Compound; Functional; Interfacial work of separation [J m-2]; Shortest film–substrate distance [Å]; Contact potential Vc [eV]
Fm-3m CoSi2(111) on I4/mmm Pt2Si(112); r2SCAN+rVV10; 2.88; 2.30; -0.156